monoclinic NbZr5C6 (space group C2/m, #12), neutral carbon vacancy defect (site 2 of 2), 36-atom cell / DFT-PBEsol / electronic density of states near the Fermi level (within about 0.4 eV) 0.222 states/eV per atom
θ-Al2Cu (space group I4/mcm), Ti substituting for Cu, 25% Ti / DFT-PBEsol / electronic density of states near the Fermi level (within about 0.4 eV) 0.444 states/eV per atom
tetragonal CuPt (space group I4_1/amd, #141), neutral platinum vacancy defect, 32-atom cell / DFT-PBEsol / electronic density of states near the Fermi level (within about 0.4 eV) 0.846 states/eV per atom
trigonal SnIr (space group P-3m1, #164), lead-for-iridium substitution, 1 in 18 / DFT-PBEsol / electronic density of states near the Fermi level (within about 0.4 eV) 0.444 states/eV per atom
Ba2Au3Ge (space group Pmm2) / DFT-HSE06 / electronic density of states near the Fermi level (within about 0.4 eV) 0.423 states/eV per atom
LaTi2Zn9 (space group C2/m) / DFT-r2SCAN / electronic density of states near the Fermi level (within about 0.4 eV) 0.397 states/eV per atom / spin polarization near the Fermi level -8.49 % / largest atomic spin magnetic moment 1.200 μ_B
rock-salt PuTe / DFT-r2SCAN / electronic density of states near the Fermi level (within about 0.4 eV) 1.294 states/eV per atom / spin polarization near the Fermi level 84.93 % / largest atomic spin magnetic moment 5.409 μ_B
V4PS8 (space group F-43m) / optB86b-vdW / electronic density of states near the Fermi level (within about 0.4 eV) 0.665 states/eV per atom / spin polarization near the Fermi level -1.39 % / largest atomic spin magnetic moment 0.203 μ_B
orthorhombic MoTiGe (space group Pnma, #62) / WC / electronic density of states near the Fermi level (within about 0.4 eV) 0.562 states/eV per atom
RuRh4Ni (space group Pm) / DFT-r2SCAN / electronic density of states near the Fermi level (within about 0.4 eV) 1.398 states/eV per atom / spin polarization near the Fermi level -1.44 % / largest atomic spin magnetic moment 0.672 μ_B
monoclinic AgPtSc (space group P2_1/m, #11) / HSE12+SOC / electronic density of states near the Fermi level (within about 0.4 eV) 0.370 states/eV per atom
tetragonal Rh2Mg2Sr (space group I4/mmm, #139), neutral hydrogen interstitial defect, 25-atom cell / mTASK / electronic density of states near the Fermi level (within about 0.4 eV) 0.303 states/eV per atom
AuCu2Sn3 (space group P-3m1) / DFT-PBEsol / electronic density of states near the Fermi level (within about 0.4 eV) 0.322 states/eV per atom
YPd3AuB (space group P6/mmm), Hf substituting for Y (18-fold site), 1 in 6 / DFT-HSE06 / electronic density of states near the Fermi level (within about 0.4 eV) 0.331 states/eV per atom
monoclinic Fe4La4Si3Ge5 (space group Cm, #8) / DFT-HSE06 / electronic density of states near the Fermi level (within about 0.4 eV) 0.358 states/eV per atom
rhombohedral CuCaF6 (space group R-3, #148), neutral hydrogen interstitial defect, 32-atom cell / DFT-HSE06 / electronic density of states near the Fermi level (within about 0.4 eV) 0.188 states/eV per atom / spin polarization near the Fermi level 99.79 % / net magnetic moment of the simulation cell (spin only) 5 μ_B / largest atomic spin magnetic moment 1.150 μ_B